Task: estimate the AMSET without the carriers' screening of phonons (r2SCAN's bands fitted to HSE06's, with spin-orbit coupling) result for Bi6WO12 (R-3, rhombohedral) (temperature: 900, bands: hse06, carriers: electrons, doping: 19).
Answer: Seebeck coefficient calculated with AMSET at 900 K and an electron concentration of 10¹⁹ cm⁻³ -434 μV/K, AMSET-calculated power factor (PF) at 900 K, maximised over electron concentration 2.5 μW/(cm K²), n-type PF_max at 900 K (AMSET, best axis) 3.2 μW/(cm K²), thermoelectric power factor (PF) anisotropy ratio, best/worst axis, with electron doping optimised for the best axis (AMSET, T = 900 K) 3.1 and peak n-type ZT at 900 K with an assumed lattice thermal conductivity 0.20